DFT results

compound & space group & case & experimental value & functional & remark & result \\
\hline
Au₁₂InSi & R-3 & - & - & PBEsol & - & mean density of states in a window of roughly ±0.4 eV centred on EF 0.277 states/eV per atom; formation energy referenced to the R-3 phases of Au₆Si and Au₆In -17.48 meV/atom \\
Pd₃Sb₂ & Ibam & neutral native palladium interstitial, 30-atom cell, Pd-rich & - & r2SCAN+SOC & doubtful: it includes the strain energy of another functional's geometry & E_form 0.43 eV \\
Ag₂CdGeS₄ & Pmn2₁ & bromine-on-sulfur substitution (site 2 of 3), 1 in 16 & undoped Ag2CdGeS4 (orthorhombic, Pna2_1, Pna21): band gap = 2.32 eV & HSE06 & - & calculated max. energy gap near EF 1.240 eV; calculated gap between the highest occupied and lowest unoccupied levels 0.000 eV \\
ZrNb2N & P4/nmm & (100) surface, 9.8 Å film & - & LDA & - & WF 3.07 eV \\
In₃Te(001) surface & Pnma & 6.5 Å film & - & PBEsol & - & mean density of states in a window of roughly ±0.2 eV centred on EF 0.422 states/eV per atom \\
Zr₅Mo(101) surface & P4/mmm & 9.5 Å film & - & SOGGA & doubtful: it includes the strain energy of another functional's geometry & surface energy γ 2.07 J/m² \\
TaV₂MoO₆ & P1 & fluorine-on-oxygen substitution (site 2 of 2), 1 in 18 & - & SOGGA & doubtful & net magnetic moment of the simulation cell (spin only) 8.01 Bohr magnetons; highest spin moment of any atom 2.102 Bohr magnetons \\
MgCd₂Zn₃Se₆ & Cm & chlorine-on-selenium substitution (next to 3 Cd and 1 Zn), 16.7% Cl & - & r²SCAN & - & a-axis lattice constant 15.57 Å; cell parameter along the b axis 4.082 Å; cell length c 9.809 Å; mean distance between the dopant and its 4 nearest neighbours 2.700 Å; atomic volume change ΔΩ/Ω0 0.909 % \\
Sb₄As₂S₃ & C2/m & - & - & HLE17 & - & mean density of states in a window of roughly ±0.4 eV centred on EF 0.120 states/eV per atom \\
Hf8Al & I4/mmm & (001) surface, 8.5 Å film & - & r²SCAN & - & mean density of states in a window of roughly ±0.2 eV centred on EF 1.041 states/eV per atom \\
Sn₂PtSe₅S & Cm & - & - & r2SCAN+D3(BJ) & - & atomic volume 24.2 A^3/atom \\
ScPdSi & P31m & - & - & HSE06 & - & mean density of states in a window of roughly ±0.4 eV centred on EF 0.397 states/eV per atom \\
In₃Ga₅Se₆S₂ & P3m1 & neutral sulfur antisite on the indium site (site 1 of 3), 48-atom cell & - & r2SCAN+D3(BJ) & - & average outward relaxation of the first-neighbor shell around the defect -0.044 Å; maximum host-atom displacement Δr_max 0.924 Å \\
Nb₂RuAl₃ & - & (10-10) thin film, about 13 Å thick (on the ordered crystal's own axes), with Ge for the outermost Al & - & HSE06 & - & WF 4.06 eV \\
In₃P₂As(010) surface & Cc & 6.3 Å film & - & LDA & doubtful: it includes the strain energy of another functional's geometry & surface energy γ 0.76 J/m² \\
Co5Ni3 & Cmmm & Mn substituting for Co (site 1 of 3), 1 in 20 & - & PET-OMat-S (machine-learned potential) & - & substitution energy E_sub 0.11 eV \\
FeSeO₄(100) surface & Pmn2₁ & 11.9 Å film & - & r²SCAN & not the ground state & E_vac − E_CBM 4.82 eV \\
Nb6Mo5Co & Immm & (001) surface, 20.2 Å film & - & HSE06 & doubtful: it includes the strain energy of another functional's geometry & surface energy γ 3.08 J/m² \\
Ta₅NbMo₆ & Immm & - & - & vdW-DF3-opt2 & doubtful: it includes the strain energy of another functional's geometry & E_form -0.18 eV per atom \\
CaAg₂GeS₄ & I222 & - & - & sX-LDA & - & calculated band gap Eg 1.09 eV \\
Co₇Ni₂(0001) surface & P-31m & 12.0 Å film & - & EAM (force field) & - & surface energy γ 3.56 J/m² \\
Ta4W3 & I4/mmm & neutral W vacancy (next to 8 Ta), 35-atom cell, W-rich & - & PBEsol & - & E_form 3.04 eV \\
TaMo₂Si₆ & C2/m & - & - & MACE-MPA-0 (machine-learned potential) & without LO-TO splitting & highest-frequency Γ mode without LO–TO splitting 385 cm⁻¹ \\
NaBaBO₃ & C2/m & - & - & G0W0+BSE & - & EB of the lowest-lying direct exciton 0.781 eV; real part of the complex refractive index at 589 nm with excitonic effects 1.791 \\